{"formula": "SrCuInS3", "sg": "Cmcm", "case": "-0.5% [001] uniaxial strain", "xc": "DFT-PBEsol", "E(ε) − E(0) [meV per atom]": 0.133, "σ_uniaxial (tensile > 0) [GPa]": -0.341}
{"formula": "O1-NiO2", "sg": "P-3m1", "case": "+1.6% [1-100] uniaxial strain", "xc": "PET-OMAD-S+D3(BJ) (machine-learned potential)", "E(ε) − E(0) [meV per atom]": 2.167, "σ_uniaxial (tensile > 0) [GPa]": 4.639}
{"formula": "CuAlSiTe4", "sg": "I-4", "case": "-3% biaxial strain parallel to (001)", "xc": "DFT-PBEsol", "E(ε) − E(0) [meV per atom]": 6.782, "average in-plane normal stress (+ tensile, − compressive) [GPa]": -1.327}
{"formula": "Cr2C", "sg": "Fddd", "case": "-4.5% biaxial strain parallel to (001), zero out-of-plane strain", "xc": "MACE-MPA-0 (machine-learned potential)", "E(ε) − E(0) [meV per atom]": 119.3, "average in-plane normal stress (+ tensile, − compressive) [GPa]": -55.16}
{"formula": "Ta7Pt6", "sg": "R-3m", "case": "-1.5% [11-20] uniaxial strain", "xc": "MACE-MPA-0 (machine-learned potential)", "E(ε) − E(0) [meV per atom]": 3.393, "σ_uniaxial (tensile > 0) [GPa]": -4.429}
{"formula": "L12 VCo3", "case": "+1% biaxial strain parallel to (111)", "xc": "MEAM (force field)", "E(ε) − E(0) [meV per atom]": 2.069, "average in-plane normal stress (+ tensile, − compressive) [GPa]": 2.911}
{"formula": "wadsleyite (Mg2SiO4)", "sg": "Imma", "case": "+2.4% biaxial strain in the (001) plane", "xc": "rigid-ion Morse (force field)", "E(ε) − E(0) [meV per atom]": 10.17, "average in-plane normal stress (+ tensile, − compressive) [GPa]": 6.554}
{"formula": "HfZrSn2S8", "sg": "C2/m", "case": "+2.4% biaxial strain in the (001) plane", "xc": "DFT-PBEsol", "E(ε) − E(0) [meV per atom]": 6.653, "average in-plane normal stress (+ tensile, − compressive) [GPa]": 1.962}